DFT results

Task: estimate the rev-vdW-DF2 result for CO on Al/Co-terminated CoAl(110) (remark: this method missed its lab check).
Answer: binding energy to the surface (negative if bound) -2.30 eV and formation energy relative to CH4(g), H2O(g) and H2(g) 0.45 eV

Q: What does r2SCAN+rVV10//rev-vdW-DF2 give for MoBr4 adsorbed on the Mo(110) surface precovered with 5.3 × 10^14 Br atoms/cm² (1.12 nm² cell) (remark: the same calculation in rev-vdW-DF2 missed its lab check on clean surfaces; it may split as it lands)?
A: The binding energy to the surface (negative if bound) is -3.83 eV.

Q: What does rev-vdW-DF2//r2SCAN+rVV10 give for HfCl4 adsorbed on bare 4H-SiC(11-20) (coverage 0.93 per nm², intact) (remark: the same calculation in r2SCAN+rVV10 missed its lab check)?
A: The ΔE_ads (negative means binding) is -2.76 eV.

Task: estimate the rev-vdW-DF2//r2SCAN+rVV10 result for HfCp(NMe2)3 adsorbed on bare α-quartz SiO2(0001), closed by siloxane bridges (coverage 0.70 per nm², intact) (remark: not checked against measurements).
Answer: ΔE_ads (negative means binding) -0.56 eV

Q: What does r2SCAN+rVV10//rev-vdW-DF2 give for Pt(acac)2(ads) on Pt(111) (acac: acetylacetonate) (remark: the same calculation in rev-vdW-DF2 missed its lab check)?
A: The binding energy to the surface (negative if bound) is -3.20 eV and the E_f (vs. Pt(s), CH4(g), H2O(g), H2(g)) is 10.54 eV.

Q: What does HSE06-D3//r2SCAN+rVV10 give for W(CO)6 on fluorinated monoclinic ZrO2(-111) with 18.0 F/nm² (coverage 0.75 per nm², intact) (remark: not checked against measurements; the surface is metastable, as it has a lower form; a bond of the surface opens)?
A: The ΔE_ads (negative means binding) is -0.84 eV.

Q: What does r2SCAN+rVV10 give for Hf(NMe2)4 adsorbed on bare NiSi(010), in the setting Pnma, whose b is the shortest axis (coverage 0.44 per nm², intact) (remark: not checked against measurements; partly dissociated, with a bond stretched by over 18%; the thin slab distorts; the surface is metastable, as it has a lower form)?
A: The ΔE_ads (negative means binding) is -3.73 eV.

Q: What does rev-vdW-DF2//r2SCAN+rVV10 give for SiHCl3 adsorbed on Si(100)-(2×1), with one F on each dimer atom (coverage 0.85 per nm², intact) (remark: not checked against measurements; at best metastable, as a reacted form is lower in r2SCAN+rVV10)?
A: The ΔE_ads (negative means binding) is -0.26 eV.

Q: What does RPBE//rev-vdW-DF2 give for H2 adsorbed on the Rh(111) surface precovered with 7.9 × 10^14 H atoms/cm² (1.01 nm² cell) (remark: the same calculation in rev-vdW-DF2 missed its lab check on clean surfaces)?
A: The binding energy to the surface (negative if bound) is -0.12 eV.

Task: estimate the RPBE//rev-vdW-DF2 result for Al(N(CH3)2)3 adsorbed on Al/Rh-terminated RhAl(110) precovered with 12.4 F per nm² (1.77 nm² cell) (remark: the same calculation in rev-vdW-DF2 missed its lab check on clean surfaces; the surface itself rearranges; the layer rearranges into a higher form than its reference, and a lower one may exist; an adsorbed state may be short-lived; the layer has a lower arrangement that the search missed; may include a further rebuilding of the surface).
Answer: binding energy to the surface (negative if bound) -0.37 eV

Task: estimate the RPBE-D3//r2SCAN+rVV10 result for AlMe3 adsorbed on a free monolayer of WS2 (coverage 0.72 per nm², intact) (remark: not checked against measurements; counts from the monomer, though the vapour can be largely dimers).
Answer: ΔE_ads (negative means binding) -0.60 eV

Q: What does HSE06-D3//r2SCAN+rVV10 give for ZrCp(NMe2)3 adsorbed on bare α-Al2O3(0001) (coverage 0.73 per nm², intact) (remark: not checked against measurements; partly dissociated, with a bond stretched by over 18%; at best metastable, as a reacted form is lower in r2SCAN+rVV10)?
A: The ΔE_ads (negative means binding) is -4.59 eV.